First-principles data

[PBE] SnZrSSe3 (P3m1): calculated smallest direct gap = 0.883 eV